Computed values

r2SCAN+rVV10 run on MnRa2S3 (No. 62) finished: ρ = 5.80 g/cm3, energy above the convex hull of competing phases = -8 meV/atom, atomization energy per atom = 4.62 eV/atom
r2SCAN run on Fe4ZrP2 (No. 136) finished: E_form = -0.62 eV/atom
the Bethe-Salpeter equation for an X-ray absorption spectrum (on r2SCAN's bands) run on scheelite-type WBaO4 finished: X-ray absorption cross section at the first maximum of the oxygen K edge from the Bethe–Salpeter equation = 2.77 Mb
r2SCAN+U run on Li5Fe3As2O10 (P1) (remark: without LO-TO splitting) finished: highest phonon wavenumber at q = 0 (without LO–TO splitting) = 694 cm⁻¹
r2SCAN+rVV10 run on CsErZnTe3 (Cmcm) (remark: 4f moments left out) finished: net magnetization = 0.00 μ_B/atom
Boltzmann equation in r2SCAN, with Mg's mass set to 6.9 run on ilmenite-type MgGeO3, temperature: 300, mass of: Mg, mass: 6.9 finished: off-diagonal share of the phonon thermal conductivity at 300 K from r2SCAN Boltzmann transport with one atomic species assigned a different mass = 2.16 %, Γ_4ph/Γ_total of heat-carrying phonons at 300 K (r2SCAN, BTE, mass of one element changed) = 2.4 %, mean free path above which phonons carry half of the heat at 300 K (Boltzmann transport equation, r²SCAN, altered mass for one element) = 98.6 nm, lattice thermal conductivity along the a axis at 300 K from the Boltzmann transport equation in r2SCAN with the atomic mass of one element changed = 22.54 W/(m·K), phonon thermal conductivity along the b axis at T = 300 K from r²SCAN Boltzmann transport calculations with the mass of one atomic species modified = 22.54 W/(m·K), c-axis lattice thermal conductivity at 300 K from the Boltzmann transport equation in r2SCAN with the atomic mass of one element altered = 17.54 W/(m·K)
HSE06 run on ErLiS2 (No. 166) (remark: 4f levels left out) finished: calculated band gap = 2.92 eV
r2SCAN run on In2Y4O (No. 139) finished: T_vis (daylight, 10 nm thick film) = 39 %, plasmonic quality factor −ε1/ε2 at 633 nm = 0.15, reflectance at 633 nm = 51 %, reflectance contrast between polarisations at 633 nm = 5 points, imaginary part of the interband dielectric function averaged over 800–2500 nm = 31.2, ⟨σ_abs⟩/V over the 700–1350 nm band for a small sphere in H₂O = 5.7 μm² per μm³
r2SCAN+rVV10 run on InSe3 (No. 1) finished: mean atomic volume = 28.9 Å³/atom
r2SCAN run on MgCaF4 (No. 14) finished: mean atomic volume = 12.3 Å³/atom
r2SCAN run on ZnLa6Si2 (No. 71) finished: net magnetization = 0.00 μ_B/atom
r2SCAN run on Cr2Ca3Si4O14 (No. 15) finished: maximum on-site magnetic moment = 2.31 μB, saturation magnetisation μ_0M_s = 0.00 T, min(E_non-FM) − EFM = -14 meV per magnetic atom
r2SCAN, from the optical spectrum run on Zr3S (No. 86) finished: Drude plasma energy ħω_p = 1.58 eV
Boltzmann equation in r2SCAN, with Ti's mass set to 91.2 run on TiCd2O4 (No. 95), temperature: 300, mass of: Ti, mass: 91.2 finished: off-diagonal share of the phonon thermal conductivity at 300 K from r2SCAN Boltzmann transport with one atomic species assigned a different mass = 15.82 %, Γ_4ph/Γ_total of heat-carrying phonons at 300 K (r2SCAN, BTE, mass of one element changed) = 8.3 %, mean free path above which phonons carry half of the heat at 300 K (Boltzmann transport equation, r²SCAN, altered mass for one element) = 77.5 nm, lattice thermal conductivity along the a axis at 300 K from the Boltzmann transport equation in r2SCAN with the atomic mass of one element changed = 3.74 W/(m·K), phonon thermal conductivity along the b axis at T = 300 K from r²SCAN Boltzmann transport calculations with the mass of one atomic species modified = 3.74 W/(m·K), c-axis lattice thermal conductivity at 300 K from the Boltzmann transport equation in r2SCAN with the atomic mass of one element altered = 3.79 W/(m·K)
r2SCAN+rVV10, from the Fermi surface run on MnP-type PdGe (Pnma) finished: average plasma frequency = 5.18 eV
r2SCAN run on Pd4SnSb3 (Imm2), (101) surface finished: surface energy γ = 0.84 J m⁻²
r2SCAN+rVV10 run on Sn2LiTe3 (No. 164) finished: bulk modulus K = 39 GPa
r2SCANh run on langasite-type NbGa3Ba3Si2O14 finished: static dielectric constant = 12.2
G0W0 from r2SCAN run on Nb3Cl7 (No. 64), start: r²SCAN finished: minimum over k of Ec(k) − Ev(k) in r2SCAN-based G0W0 = 1.85 eV, lowest direct bandgap relative to the fundamental bandgap (one-shot GW from r2SCAN) = 0.00 eV
HSEsol run on Mg3Se2S (No. 164) finished: E_form = -1.49 eV/atom
r2SCAN run on Fe6CoGe (R-3m), (11-20) surface finished: electron work function = 4.78 eV
r2SCAN with spin-orbit coupling run on ordered GaSb0.875As0.125 (No. 216) finished: signed inversion gap at the r2SCAN level (positive if normal, negative if inverted) = -0.20 eV
r2SCAN run on Ba4InBi4 (P-43n) finished: mean atomic volume = 43.6 Å³/atom
HSE06 run on perovskite VScO3 (remark: without scattering by spins) finished: a-axis lattice thermal conductivity at 300 K (BTE, HSE06) = 5.38 W/(m·K), lattice contribution to the thermal conductivity along b at 300 K (Boltzmann transport, HSE06 hybrid functional) = 4.12 W/(m·K), κL along c at 300 K (HSE06, phonon BTE) = 4.28 W/(m·K), orientation-averaged phonon thermal conductivity at 300 K excluding phonon-isotope scattering (BTE with the HSE06 hybrid functional) = 4.61 W/(m·K), BTE-calculated κ_latt in the direction of easiest heat flow at 300 K (DFT-HSE06) = 5.38 W/(m·K)